- 3C-SiC, substitutional rhodium on the silicon site (Rh_Si), 3C polytype, charge -1, spin 1, about Cs symmetry, nucleus: Rh with 4 C at 2.02 Å, part of the defect and with the most spin: DD-PBE0 on HSE06 geometries (remark: transition-metal guests' couplings missed their lab check; the ground state is unsure; the orbital term is left out, and may be large) Fermi contact hyperfine coupling of ¹⁰³Rh 10.6 MHz, anisotropic ¹⁰³Rh hyperfine constant b (A∥ = a + 2b) 2.11 MHz
- baddeleyite-type HfO2, rhodium at an interstitial site (Rh_i), charge +2, spin 1/2, about Ci symmetry, nucleus: Rh with 4 O at 2.00 to 2.01 Å and 2 Hf at 2.57 Å, part of the defect and with the most spin: r²SCAN on HSE06 geometries (remark: transition-metal guests' couplings missed their lab check; the orbital term is left out, and may be large) Fermi contact hyperfine coupling of ¹⁰³Rh -91.5 MHz, anisotropic ¹⁰³Rh hyperfine constant b (A∥ = a + 2b) -16.8 MHz